According to HSE, As_O in monoclinic HfO2 (O site, CN = 4 (Hf), d_avg = 2.20 Å, M = 0 μB (q = +5), 1 μB (q = +4), metastable at q = +5) (remark: it has rearranged away from the named sites; one charge is never the lowest (negative U); an unsure charge correction; the host also self-traps holes; such barriers missed their lab check, and real ones can be far lower) has a classical barrier for hole capture at charge state +4 (configuration-coordinate diagram) of 0.00 eV and a Marcus activation energy for hole capture by the defect in charge state +4 of 0.05 eV.